Simulation summary

r2SCAN meta-GGA run on Sc4BiS2 in Cmcm, (130) surface finished: work function φ = 3.34 eV
r2SCAN meta-GGA run on VW2Mo2 in C2/m, (510) surface finished: work function φ = 4.67 eV
r2SCAN meta-GGA run on Er₂Sc₃S₆ in C2/m, #12, (131) surface finished: work function φ = 2.87 eV
r2SCAN meta-GGA run on Mn₃Pd₅ in Cmmm, #65, (110) surface finished: work function φ = 4.18 eV
r2SCAN meta-GGA run on NbVCr in Imma, #74, (001) surface finished: work function φ = 4.11 eV
r2SCAN meta-GGA run on Nb₄NiGe in I422, #97, (301) surface, no spin finished: work function φ = 3.90 eV
r2SCAN meta-GGA run on Ti₄Fe in I4/m, #87, (110) surface finished: work function φ = 3.70 eV
r²SCAN+rVV10 run on Cu₂ScTe₃ in C2/m, #12, (101̄) surface finished: work function φ = 5.11 eV
DFT (PBEsol) run on Ti3Si in P42/n, (110) surface finished: work function φ = 3.77 eV
r2SCAN meta-GGA run on Nd3Rh7Sb4 in C2/m, (100) surface finished: work function φ = 3.87 eV
r2SCAN meta-GGA run on HfZr₄O in C2/c, #15, (401̄) surface finished: work function φ = 3.32 eV
r2SCAN meta-GGA run on V₁₃Re₂ in P1̄, #2, (320) surface finished: work function φ = 3.75 eV
r2SCAN meta-GGA run on α-Ta2C in P-3m1, (01-13) surface finished: work function φ = 4.07 eV
r²SCAN+rVV10 run on Nb5S2 in I4/mmm, (001) surface finished: work function φ = 4.22 eV
r2SCAN meta-GGA run on LaPd₅ in P6/mmm, #191, (101̄3) surface finished: work function φ = 4.20 eV
r2SCAN meta-GGA run on PdTe₅ in P3̄m1, #164, (0001) surface finished: work function φ = 4.42 eV
r2SCAN meta-GGA run on TaMo3 in Pm-3n, (310) surface finished: work function φ = 4.21 eV
r2SCAN meta-GGA run on YO in R3̄m, #166, (011̄2) surface finished: work function φ = 2.71 eV
r2SCAN meta-GGA run on Pd₂CuBe in P4/mmm, #123, (103) surface finished: work function φ = 4.61 eV
DFT (PBEsol) run on Zr₂NiAl₃ in R3̄m, #166, (123̄2) surface, no spin finished: work function φ = 3.97 eV
r2SCAN meta-GGA run on BiIrO₄ in C2/c, #15, (111̄) surface finished: work function φ = 4.92 eV
r2SCAN meta-GGA run on Sr₂Pd₃In in R3̄m, #166, (011̄2) surface finished: work function φ = 3.00 eV
r2SCAN meta-GGA run on MnPd₂Ag in I4/mmm, #139, (114) surface finished: work function φ = 4.41 eV
r2SCAN meta-GGA run on ScRh₆Ge₄ in P6̄m2, #187, (112̄2) surface finished: work function φ = 4.45 eV
r2SCAN meta-GGA run on Tb₂Mg in I4/mmm, #139, (110) surface finished: work function φ = 3.17 eV
DFT (PBEsol) run on Hf₂NiGa₃ in R3̄m, #166, (022̄1) surface, no spin finished: work function φ = 4.16 eV
r2SCAN meta-GGA run on Y₃U₂O₁₀ in C2/m, #12, (111) surface finished: work function φ = 4.78 eV
r2SCAN meta-GGA run on Nb₃W₂Mo₄ in P3̄m1, #164, (011̄3) surface finished: work function φ = 4.54 eV
r²SCAN+rVV10 run on TiTa₆Mo₅ in Cmmm, #65, (132) surface finished: work function φ = 4.79 eV
r2SCAN meta-GGA run on AgPtO₂ in P2/m, #10, (101) surface finished: work function φ = 5.14 eV
r2SCAN meta-GGA run on YSbTe in Pnma, (102) surface finished: work function φ = 4.80 eV
r²SCAN+rVV10 run on KSn₄Te₅ in C2/m, #12, (001) surface finished: work function φ = 3.05 eV